crystal  space group  case  functional  remark  result
amorphous SiO2 with 4.1 OH per nm²  -  tricarbonyl(2,3-dimethylbutadiene)ruthenium adsorbed on a full inhibitor layer of (dimethylamino)trimethylsilane (bound by SiMe3(NMe2) + H* → SiC3H9* + C2H7N; 2.8 per nm²), 1.45 nm² cell  optB88-vdW//r²SCAN+rVV10  not checked against measurements; one patch of a glass that a learned potential made; the slab has a lower form  molecular adsorption energy (negative if bound) -0.77 eV
H3PO4-induced splitting of WO2(OH)-OWO2OH (WO3 model cluster) at its W–O bond under aqueous conditions  -  3 additional explicit water molecules, 1 M etchant, pathway in which the metal first binds the incoming group  ωB97M-V/SMD//B3LYP-D4  this method missed its lab check; rough, as its top isn't a saddle; the metal has fewer neighbors than in many solids, so may react far more easily than its film; the metal may hold too few waters; ωB97M-V's barriers on metals are below measured ones; forms with a further bridge, which can be much lower, were left out  gas-phase electronic part of the Gibbs energy barrier at 25 °C 98.4 kJ/mol; continuum solvation part of the Gibbs energy barrier at 25 °C -51.1 kJ/mol; zero-point part of the Gibbs energy barrier at 25 °C -3.1 kJ/mol; thermal enthalpy part of the Gibbs energy barrier at 25 °C -0.6 kJ/mol; entropic (-TΔS) part of the Gibbs energy barrier at 25 °C -0.3 kJ/mol
aqueous conversion of [Ge(C6H5O7)(OH)2(H2O)]⁻ (octahedral, singlet, ligand bound by 1 alcohol O and 2 carboxyl O, protonated at carboxyl O) to [Ge(C6H5O7)(OH)2]⁻ (square pyramidal, singlet, ligand bound by 1 alcohol O and 2 carboxyl O, protonated at carboxyl O)  -  balanced by liquid water; ligand, in any protonation state: citrate  r²SCAN-D4/SMD//B3LYP-D4 with no outer waters  not checked against measurements  standard Gibbs energy change at 25 °C 12.6 kJ/mol
cleavage of adsorbed SiBr2I2 into adsorbed SiBrI2 and one Br adatom on the Si-terminated (021) face of TiSi2 in the C49 structure (lattice constants ordered a < c < b)  -  -  harmonic transition-state theory on RPBE//rev-vdW-DF2  the path may rise further; only an estimate, as no saddle converged  log10 of the reaction probability per collision from the gas (300 °C) -9.7
H/Si(100)-(2×1) at 1 ML coverage (one H on each dimerized Si)  -  band of the antisymmetric deformation of CH3 bonded to N (mixed with the antisymmetric deformation of CH3 bonded to C; 6 modes per cell) at the reacting site after the step Si-H* + Hf(NEtMe)4 → Si-Hf(NEtMe)3* + HNEtMe, computational cell 1.2 nm² in area  rev-vdW-DF2  the product may have lower forms  harmonic wavenumber (intensity-weighted mean) 1433 cm-1
rhombohedral ZnInGaO4 (zinc indium gallium oxide)  R3m, no. 160  hydrogen substituting for oxygen, site 3a, local environment Ga: 1, Zn: 3, mean bond length at the site 1.98 Å  HSE  -  distance from the H atom to its nearest neighbour, Zn (charge +1) 1.91 Å; displacement of the H atom from the lattice site (charge +1) 0.37 Å
reaction RuCl2(CO)3(g) + 2 SiH(CH3)3(g) → Ru(s) + 2 SiCl(CH3)3(g) + 3 CO(g) + H2(g)  -  -  ωB97M(2) with measured sublimation enthalpies  the same calculation in ωB97M-V missed its lab check  reaction enthalpy at 298 K -0.78 eV
peroxide defect formed by hole self-trapping (charge state +2) in amorphous In-Ga-Zn-O (In:Ga:Zn = 1:1:2)  -  on atoms within a few Å of an O site at the top of the valence band, originally bonded to Zn at 1.93 Å, In at 2.13 Å, Zn at 2.15 Å, In at 2.45 Å, Fermi level at the conduction band minimum, against the perfect film  HSE  a learned potential made the glass; not checked against measurements, and a related check on crystals missed; one site in one model; includes a lasting rearrangement of the glass  formation energy (charge +2) 4.04 eV
reaction Rh(acac)(cod)* + H* → Rh(cod)* + Hacac* on Rh(111)  -  Hacac: acetylacetone (enol), acac: acetylacetonate, cod: 1,5-cyclooctadiene  r²SCAN+rVV10//rev-vdW-DF2  the same calculation in rev-vdW-DF2 missed its lab check; the path may rise further; a lower path, on which other bonds change too, may exist; only an estimate, as no saddle converged; the slab's lower magnetic state isn't used  activation barrier from the separately adsorbed reactants 1.81 eV
gas-phase reaction BBr3 + N2H4 → BBr2NHNH2 + HBr  -  -  CCSD(T)//ωB97X-D3(BJ)  -  reaction enthalpy at 298 K -77.1 kJ/mol
anatase TiO2  -  (001) film at -3% biaxial strain, space group I41/amd, the ideal anatase cell's axes a ≤ b  GGA-PBEsol  the same calculation in r2SCAN+rVV10 missed its lab check; r2SCAN+rVV10 missed a lab check of how strain shifts anatase's soft mode  soft-mode frequency along a 263 cm-1; soft-mode frequency along b 263 cm-1; soft-mode frequency along c 322 cm-1; soft-mode share of the ionic permittivity along a 0.55; soft-mode share of the ionic permittivity along b 0.55; soft-mode share of the ionic permittivity along c 1
bare W(110)  -  reaction MoF6 → MoF5* + F* at a full inhibitor layer of 3-hexyne (bound by hexyne → C6H9* + ½ H2; 3.4 per nm²), less one molecule per cell,, 1.48 nm² cell, gas at 10 Pa  transition-state theory on r²SCAN+rVV10  not checked against measurements; an unconfirmed saddle; with estimated vibrations  log10 of the net rate per site in s⁻¹, ignoring competing reactions (250 °C) 4.2; log10 of the net rate per site in s⁻¹, ignoring competing reactions (400 °C) 4.1; log10 of the net rate per site in s⁻¹, ignoring competing reactions (550 °C) 4.1